Computed values

the gas-phase ion-pair formation e⁻ + GeMe(NH2)3 → Ge(NH2)3⁺ + CH3⁻ + e⁻
functional: CCSD(T)//ωB97X-D3(BJ)
remark: not checked against measurements
0 K thermochemical limit for the reaction: 9.36 eV

an isolated pair of neutral H and Ne atoms, lowest electronic state found, relative to the separate atoms
functional: scalar-relativistic PBE0
remark: not checked against measurements
pair potential V(r) at r = 1.2 Å: 1.913 eV
pair potential V(r) at r = 1.3 Å: 1.423 eV
pair potential V(r) at r = 1.4 Å: 1.052 eV
pair potential V(r) at r = 1.5 Å: 0.774 eV
pair potential V(r) at r = 1.6 Å: 0.567 eV
pair potential V(r) at r = 1.8 Å: 0.299 eV

beta-Si3N4 in P63/m, interstitial Ta, charge -2, spin 1/2, about C1 symmetry, nucleus: Ta with 5 N at 2.39 to 2.69 Å and 3 Si at 2.46 to 2.70 Å, part of the defect and with the most spin
functional: DD-PBE0 on HSE06 geometries
remark: transition-metal guests' couplings missed their lab check; a lower, rearranged state exists; the orbital term is left out, and may be large; the isotropic part lacks core polarization
axial component b of the ¹⁸¹Ta hyperfine tensor (A∥ = A_iso + 2b): -15.3 MHz

amorphous phase of In-Ga-Zn-O with 1:2:1 cation stoichiometry, In atom (neighbours O at 2.09, 2.14, 2.17, 2.18, 2.20 and 2.27 Å; nearest metal Zn at 3.03 Å; 4.89 Å from the defect) at an O vacancy (charge +1; the missing O was bonded to 1 In, 1 Ga and 1 Zn; nearest metals In at 1.9 Å, Zn at 2.0 Å, Ga at 2.7 Å, Zn at 3.4 Å and Ga at 3.5 Å)
functional: HSE06 on r2SCAN geometries
remark: a learned potential made the glass; it may ionize in a larger cell; this form is never the stable one in HSE06
spin-up minus spin-down s-electron count in the atomic PAW sphere: 0.003 electrons
p-electron spin moment of the atom within its PAW sphere: 0.001 electrons
nd↑ − nd↓ in the atom's PAW sphere: 0.001 electrons

aqueous conversion of [Hg(NH2OH)(H2O)5]²⁺ (distorted octahedral, singlet, ligand bound by 1 amine N, protonated at O on N) to [Hg(NH2OH)(H2O)4]²⁺ (trigonal bipyramidal, singlet, ligand bound by 1 amine N, protonated at O on N), balanced by liquid water; ligand, in any protonation state: hydroxylamine
functional: ωB97M-V/SMD//B3LYP-D4 with no outer waters
remark: not checked against measurements
standard Gibbs free energy change at 25 °C: 4.3 kJ/mol

Ag_5 on bare Ge(100)-p(2×2) featuring buckled surface dimers, no passivation, lowest total energy among the structures sampled, no cluster-surface reaction
functional: PBEsol
remark: the same calculation in r2SCAN+rVV10 missed its lab check; may include a change of the surface itself; an atom lies within the surface
energy required to detach a single atom from the cluster onto the bare surface as an isolated adatom: 0.59 eV

aqueous cleavage of the Sb-O bond of Sb(OH)2-OSb(OH)2 (a cluster model of the native oxide of a III-V compound of Sb) by HF with H3O⁺, 3 additional explicit water molecules, 1 M preassociated etchant, associative pathway
functional: ωB97M-V/SMD//B3LYP-D4
remark: this method missed its lab check; no saddle was found, so a constrained structure stands in for it
electronic energy of the first transition structure (Sb–F formation accompanied by H transfer) measured from the reactants at infinite separation: -48.9 kJ/mol
electronic energy of the antimony–oxygen bond cleavage transition state (TS3) referenced to the infinitely separated reactants: -71.3 kJ/mol

AlCl3 on AlN(0001) where each top Al atom carries either OH (three in four) or H2O (one in four), undissociated, 1.00 molecules/nm²
functional: RPBE-D3//r2SCAN+rVV10
remark: not checked against measurements; the slab has an unscreened polarization field; counts from the monomer, though the vapour can be largely dimers; the surface is metastable, as it has a lower form; a bond of the surface opens
adsorbate binding energy Eb (more negative = stronger binding): -2.29 eV

reaction Rh(MeCp)* + O* → Rh* + cyclo[C(CH3)(O)CHCHCHCH]* on Rh(111)
functional: r2SCAN+rVV10//rev-vdW-DF2
remark: the same calculation in rev-vdW-DF2 missed its lab check; the saddle is only one stage's, and another may be higher; a much lower path may exist; DFT didn't follow the whole path; the slab's lower magnetic state isn't used
Ea relative to separately adsorbed reactants: 2.19 eV

an extra Mo atom in amorphous Ti38B25N37, relaxed from the largest voids, mean over sites
functional: PBEsol on r2SCAN geometries
remark: not checked against measurements; a learned potential made the glass; the glass settled further at some sites
dissolution energy relative to bulk Mo: -0.14 eV

additional copper atom in the amorphous WO3 matrix, total charge +1, EF halfway between the band edges, sample mean over cells with the metal at each cell's lowest-energy site
functional: r2SCAN+rVV10 on r2SCAN geometries
remark: not checked against measurements; a learned potential made the glass; the glass settled further in some cells
dissolution energy relative to bulk Cu: -1.11 eV
solution energy relative to an isolated Cu atom: -5.24 eV

SiH2Br* → SiHBr* + H* on the Si-terminated C54-TiSi2(111) surface
functional: harmonic transition-state theory on optB88-vdW//rev-vdW-DF2
remark: the same calculation in rev-vdW-DF2 missed its lab check on barriers
log10 of the forward rate constant in s⁻¹ at 200 °C: 10.1
log10 of the forward rate constant in s⁻¹ at 300 °C: 10.5
log10 of the forward rate constant in s⁻¹ at 400 °C: 10.8
log10 kb (s⁻¹ per site, unit coverages) at 300 °C: 9.1

F-43m SiGe containing 7.3×10²⁰ cm⁻³ of P_Ge defects (3.12% of Ge sites), ordered alloy, periodically repeated neutral dopants, lattice constants fixed at the undoped r2SCAN values, no SOC
functional: r2SCAN
remark: not checked against measurements
ratio of free-electron concentration to dopant concentration: 1

amorphous phase of In-Ga-Zn-O with 3:1:1 cation stoichiometry, In atom (bonded to 5 O; 3.63 Å from the defect) at an O vacancy (charge +2; the missing O was bonded to 3 In; nearest metals In at 2.2 Å, In at 2.2 Å, In at 2.7 Å, In at 3.4 Å and In at 3.6 Å)
functional: HSE06 on r2SCAN geometries
remark: such values missed their lab check, which had only other elements; a learned potential made the glass; includes a lasting rearrangement of the glass
¹¹⁵In nuclear quadrupole coupling constant (C_Q): 311 MHz

reaction O2* → 2 O* on Ru(0001) precovered with 1.3 chd per nm², 1.59 nm² cell, chd: 1,3-cyclohexadiene
functional: harmonic transition-state theory on RPBE//rev-vdW-DF2
remark: an adsorbed state may be short-lived; the search may have missed a lower arrangement of the layer; the saddle is mainly another motion than the bond's breaking
log10 of the forward rate constant in s⁻¹ at 200 °C: 12.6
log10 of the forward rate constant in s⁻¹ at 300 °C: 12.6
log10 of the forward rate constant in s⁻¹ at 400 °C: 12.6

amorphous-phase InGaZnO4, O atom (bonded to 2 Ga and 1 Zn; to 1 In, 1 Ga and 1 Zn without the defect; 2.76 Å from the defect) at interstitial H (charge -1; as a hydroxyl; nearest metals Zn at 2.3 Å, Ga at 2.3 Å, In at 2.6 Å, Ga at 2.7 Å and Ga at 3.2 Å)
functional: r2SCAN
remark: not checked against measurements; a learned potential made the glass; it may ionize in a larger cell; metals trap two of the electrons, and in HSE06 such forms are almost never as stable as charge +1; includes a lasting rearrangement of the glass; without the cell's charged background, about 0.2 eV higher per unit of positive charge; with the core hole its sign may differ
initial-state O 1s core-level binding energy shift relative to the O average in the defect-free film: 0.18 eV
initial-state ΔBE(O 1s) vs. the same atom without the defect: 0.30 eV

clean monoclinic HfO2(001) surface, C atom (in C5H7O2; bonded to O and 2 C; one of 2 alike) of reacted acetylacetone (enol) (split into C5H7O2 (on Hf) and H (on O)), adsorbate coverage of 0.95 per nm²
functional: r2SCAN ΔSCF on r2SCAN+rVV10 geometries
remark: not checked against measurements; the surface is metastable, as it has a lower form; other products may be lower
initial-state part of the C 1s shift (relative to C bonded to O and 2 C in gaseous Hacac, 1.31, 1.38 and 1.49 Å from its heavy neighbours): 1.68 eV

monolayer SnSe2 on a polar monolayer of α-In2Se3-type In2S3, 1×1 on 1×1 cells, the polar layer strained to fit, the polar layer's dipole towards SnSe2, which lies on its fourfold side
functional: r2SCAN+rVV10
remark: not checked against measurements
vacuum-aligned VBM (top-side vacuum, at fractional distance 0.21 from Γ to M): -5.704 eV
VBM weight on layer 1 from the bottom: 100 %
VBM weight on layer 2 from the bottom: 0.00 %
CBM energy at the M point referenced to the top-surface vacuum level: -5.225 eV
proportion of the conduction-band-edge state localised in layer 1 from the bottom: 3 %
proportion of the conduction-band-edge state localised in layer 2 from the bottom: 97 %

amorphous In-Zn oxide (In:Zn = 1:3), Zn atom (bonded to 4 O; 3.43 Å from the defect) at an O vacancy holding one H (charge -1; as H on metal; the missing O was bonded to 3 In and 1 Zn; nearest metals In at 1.7 Å, Zn at 2.0 Å, Zn at 2.2 Å, Zn at 2.7 Å and Zn at 3.0 Å)
functional: r2SCAN
remark: such values missed their lab check; a learned potential made the glass; it may ionize in a larger cell; metals trap two of the electrons, and in HSE06 such forms are almost never as stable as charge +1
zinc-67 quadrupolar coupling C_Q: -8.6 MHz
EFG asymmetry parameter η: 0.70

substrate-free ZrO2 film with a thickness of 6 cation layers, cut parallel to the (001) plane of the polar Pca21 crystal, polar axis c, with 1 × (O²⁻ added on the positive face and O²⁻ taken off on the negative face) per 27 Å² cell, faces named by its polarization as cut
functional: LDA on r2SCAN+rVV10 geometries
remark: not checked against measurements; the film left that phase as it relaxed, and what it became depends on the search; rough, as the bare film leaves this phase
total-energy difference from the pristine slab per charge pair introduced at the surfaces (negative = stabilizing): -0.296 eV

elementary step MoO(NH)(OH)* → MoO(OH)N* + H* on β-Mo2N(001) (Mo/N termination)
functional: harmonic transition-state theory on r2SCAN+rVV10//rev-vdW-DF2
remark: the same calculation in rev-vdW-DF2 missed its lab check on barriers
log10 of the forward rate constant in s⁻¹ at 200 °C: 4.4
log10 of the forward rate constant in s⁻¹ at 300 °C: 5.9
log10 of the forward rate constant in s⁻¹ at 400 °C: 7.0
log10 kb (s⁻¹ per site, unit coverages) at 300 °C: 2.6

CH3C(CH)NC* dissociation to CH3C(C)NC* + H* at the (111) surface of nickel
functional: optB88-vdW//rev-vdW-DF2
remark: not checked against measurements
ΔE_rxn (species adsorbed separately): -0.25 eV

B replacing Si at the coincidence heterointerface of CoSi(001) in the B20 structure and the Ti-terminated (111) face of TiN, one solute per 1.15 nm² of interface, lattice-matched at 6:15 surface cells with a 0° twist, mismatch strain of 1.5% and -2.4% taken up by TiN
functional: RPBE
remark: the same calculation in r2SCAN missed its lab check; an idealized interface, with no sites tried inside the TiN; the interface was relaxed in a higher electronic state; the conductor would break within itself first
solute-induced change in the work of separation per solute atom in the Rice-Wang model, solute on the TiN side after fracture (negative = embrittling): 2.43 eV

a free-standing (110) film of 8 cation layers cut from monoclinic (P21/c) Hf0.5Zr0.5O2, Hf and Zr in alternate planes, with 1 H2O taken up on each face per 38 Å² cell
functional: r2SCAN+rVV10
remark: not checked against measurements; sensitive to the arrangement of H
effective coordination number (ECoN) of cation layer 7 from the higher-vacuum-level surface: 6.7
effective coordination number (ECoN) of cation layer 8 from the higher-vacuum-level surface: 5.9

ZnSe, interstitial Si (Si_i)
functional: G0W0 from r2SCAN + r2SCAN relaxation energies
remark: a lower state may be missing; a charge may not be stable; the host's gap may be too narrow; not converged with the cell's size; not checked against measurements
(+2/+1) CTL above the VBM: 1.67 eV
(+1/0) CTL above the VBM: 1.67 eV
(0/−1) CTL above the VBM: 2.64 eV

IrAl(110) (Al/Ir-terminated) with an acac adlayer, 1.79 nm² cell, acac: acetylacetonate
functional: r2SCAN+rVV10//rev-vdW-DF2
remark: not checked against measurements
adsorbate formation energy, averaged over all adsorbates at 0.6/nm², with respect to CH4(g), H2O(g) and H2(g): 4.32 eV
adsorbate formation energy, averaged over all adsorbates at 1.1/nm², with respect to CH4(g), H2O(g) and H2(g): 4.26 eV
adsorbate formation energy, averaged over all adsorbates at 1.7/nm², with respect to CH4(g), H2O(g) and H2(g): 4.43 eV
adsorbate formation energy, averaged over all adsorbates at 2.2/nm², with respect to CH4(g), H2O(g) and H2(g): 4.53 eV
adsorbate formation energy, averaged over all adsorbates at 2.8/nm², with respect to CH4(g), H2O(g) and H2(g): 4.59 eV
adsorbate formation energy, averaged over all adsorbates at 3.4/nm², with respect to CH4(g), H2O(g) and H2(g): 4.96 eV

bare Co(0001) vs. a-SiO2 (4.1 OH/nm²), initial uptake of tetrakis(dimethylamido)titanium with no inhibitor, partial pressure of the precursor: 10 Pa
functional: transition-state theory on rev-vdW-DF2//r2SCAN+rVV10 (no better than guessing on published processes)
remark: this method missed its lab check on sticking probabilities; first steps on ideal surfaces, not a film's selectivity; one patch of a glass that a learned potential made; the slab has a lower form; this approach missed its lab check on selectivity; uptake on Co(0001) may be too high; uptake on SiO2 may be too high
log10 of the relative uptake rate on Co(0001) versus SiO2 at 150 °C: 0.0
log10 of the relative uptake rate on Co(0001) versus SiO2 at 250 °C: 0.4
log10 of the relative uptake rate on Co(0001) versus SiO2 at 350 °C: 1.8

wurtzite BeO in P63mc, Zn atom occupying a Be lattice site (Zn_Be), defect charge -2, conc. 1E20 cm-3, w/o free-carrier scattering, directional avg.
functional: HSE06 (partly with r2SCAN force constants) + T-matrix and Boltzmann transport
remark: the same calculation in r2SCAN missed its lab check on dopants that give free carriers
LTC at room temperature with the defect modelled solely by its mass difference ΔM: 200 W m⁻¹ K⁻¹

diamond (C), Y on a lattice site (Y_C), lowest-energy configuration for each charge state
functional: HSE06
remark: the spin is unsure
defect level E(+1/0) − Ev, hydrostatic strain with ΔV/V₀ = -1.5%: 1.166 eV
defect level E(+1/0) − Ev, hydrostatic strain with ΔV/V₀ = +1.5%: 1.149 eV
thermodynamic transition level +1/0 above the valence band edge for -2% biaxial strain on (001), in the most stable defect orientation: 1.044 eV
thermodynamic transition level +1/0 above the valence band edge for +2% biaxial strain on (001), in the most stable defect orientation: 0.875 eV
CTL (+1/0) from the valence band edge at -1% strain, [110] uniaxial loading, most favourable orientation: 1.109 eV
CTL (+1/0) from the valence band edge at +1% strain, [110] uniaxial loading, most favourable orientation: 1.086 eV

missing O atom with 2 F atoms added, near the boundary of amorphous HfO2 on amorphous InGa3Zn2O8, within non-crystalline HfO2, 1.0 Å from interface no. 1
functional: r2SCAN
remark: one site in one model; not checked against measurements
energy released on binding 2 free F atoms at constant charge +1: 9.98 eV
energy released on binding 2 free F atoms at constant charge 0: 13.42 eV

amorphous indium gallium oxide with an atomic In:Ga ratio of 3:1, In atom (bonded to 5 O and 1 H; to 6 O without the defect; 1.97 Å from the defect) at an O vacancy holding one H (charge -1; as H on metal; the missing O was bonded to 2 In and 2 Ga; nearest metals Ga at 2.0 Å, In at 2.2 Å, In at 2.4 Å, Ga at 2.5 Å and Ga at 3.3 Å)
functional: HSE06 on r2SCAN geometries
remark: such values missed their lab check, which had only other elements; a learned potential made the glass; it may ionize in a larger cell; metals trap two of the electrons, and in HSE06 such forms are almost never as stable as charge +1; includes a lasting rearrangement of the glass
¹¹⁵In nuclear quadrupole coupling constant (C_Q): -167 MHz

polar orthorhombic (Pca21) Hf0.5Zr0.5O2 with Ce on 6.25% of the cation sites, (001) film at 0% biaxial strain, one quasi-random Hf15Zr15Ce2O64 cell, uniform polarization reversal through the tetragonal structure
functional: PBEsol
remark: the same calculation in r2SCAN+rVV10 missed its lab check; real films switch at far lower fields
Ec,int from the path's maximum slope, forward direction: 11.5 MV/cm
theoretical intrinsic coercivity from the steepest slope of the polarization-reversal path, backward: 10.9 MV/cm